Calculated properties

[transition-state theory on r2SCAN+rVV10] adsorbed Cu monomer on Au(111) stretched biaxially by 1.5% (remark: not checked against measurements; the prefactor is assumed, and may be tenfold off): adatom-surface atom exchange rate per path at 25 °C = 3.9 s⁻¹, adatom-surface atom exchange rate per path at 100 °C = 940 s⁻¹, adatom-surface atom exchange rate per path at 250 °C = 490000 s⁻¹, adatom-surface atom exchange rate per path at 400 °C = 1.6e+07 s⁻¹
[transition-state theory on r2SCAN+rVV10] In adatom on Cu(110) (remark: this method missed its lab check on barriers; the prefactor is assumed, and may be tenfold off): adatom-surface atom exchange rate per path at 25 °C = 5.7e+06 s⁻¹, adatom-surface atom exchange rate per path at 100 °C = 7e+07 s⁻¹, adatom-surface atom exchange rate per path at 250 °C = 1.2e+09 s⁻¹, adatom-surface atom exchange rate per path at 400 °C = 6e+09 s⁻¹
[transition-state theory on RPBE with r2SCAN+rVV10's prefactor] single copper adatom on Al(111) whose surface layer is a quarter W (remark: not checked against measurements; the adatom is metastable, as it's lower once it enters or rearranges the surface; the added element's arrangement is assumed; the prefactor is assumed, and may be tenfold off): adatom-surface atom exchange rate per path at 25 °C = 9.6e+08 s⁻¹, adatom-surface atom exchange rate per path at 100 °C = 4.4e+09 s⁻¹, adatom-surface atom exchange rate per path at 250 °C = 2.5e+10 s⁻¹, adatom-surface atom exchange rate per path at 400 °C = 6.6e+10 s⁻¹